Calculated properties

- amorphous Ga64Zn19Si17 oxide: r2SCAN+rVV10 (remark: a learned potential made the glass) mass per unit volume 4.701 g/cm^3, Young modulus 99.3 GPa, avg. CN of cations 4.36, mean bond length 1.860 Å, ΔE_form -2.13 eV per atom
- melt-quenched amorphous Zn0.66Sn0.25Al0.09Ox: r2SCAN+rVV10 (remark: a learned potential made the glass) mass per unit volume 5.688 g/cm^3, Young modulus 104 GPa, avg. CN of cations 4.64, mean bond length 1.995 Å, ΔE_form -1.78 eV per atom
- melt-quenched amorphous Sn0.46Al0.32In0.22Ox: r2SCAN+rVV10 (remark: a learned potential made the glass) mass per unit volume 5.806 g/cm^3, Young modulus 135 GPa, avg. CN of cations 5.51, mean bond length 2.022 Å, ΔE_form -2.18 eV per atom
- amorphous Sb50Te50: r2SCAN+rVV10 (remark: a learned potential made the glass) mass per unit volume 5.914 g/cm^3, Young modulus 20.7 GPa, ΔE_form 0.0294 eV per atom
- a-Co–Fe–B (56 at.% Co, 29 at.% Fe and 15 at.% B): r²SCAN (remark: a learned potential made the glass) mass per unit volume 8.121 g/cm^3, mean coordination number ⟨r⟩ 12.4, mean bond length 2.455 Å, ΔE_form 0.0306 eV per atom
- melt-quenched amorphous As–Sb–Se–S (6 at.% As, 17 at.% Sb, 64.7 at.% Se and 12.3 at.% S): a learned potential density (d) 4.459 g/cm^3, number density (ρN) 33.47 atoms/nm³
- amorphous Sn52In20W18Zn10 oxide: r2SCAN+rVV10 (remark: a learned potential made the glass) mass per unit volume 6.552 g/cm^3, Young modulus 91.3 GPa, avg. CN of cations 5.54, mean bond length 2.040 Å, ΔE_form -1.84 eV per atom
- melt-quenched amorphous Hf0.52Y0.33Sc0.15Ox: r2SCAN+rVV10 (remark: a learned potential made the glass) mass per unit volume 7.364 g/cm^3, Young modulus 135 GPa, avg. CN of cations 6.35, mean bond length 2.173 Å, ΔE_form -3.80 eV per atom
- melt-quenched amorphous Ge–As–Se–S (41 at.% Ge, 26 at.% As, 20 at.% Se and 13 at.% S): r2SCAN+rVV10 (remark: a learned potential made the glass) mass per unit volume 4.577 g/cm^3, Young modulus 37.0 GPa, mean coordination number ⟨r⟩ 3.09, mean bond length 2.442 Å, ΔE_form -0.0469 eV per atom
- a-Fe–Co–Si–P (44 at.% Fe, 17 at.% Co, 14 at.% Si and 25 at.% P): r²SCAN (remark: a learned potential made the glass) mass per unit volume 6.604 g/cm^3, mean coordination number ⟨r⟩ 10.8, mean bond length 2.493 Å, ΔE_form -0.179 eV per atom
- amorphous Co76Ni14Hf10: r²SCAN (remark: a learned potential made the glass) mass per unit volume 9.923 g/cm^3, mean coordination number ⟨r⟩ 12.4, mean bond length 2.555 Å, ΔE_form 0.00738 eV per atom
- amorphous As41Te59: a learned potential density (d) 5.434 g/cm^3, number density (ρN) 30.87 atoms/nm³, average coordination 2.60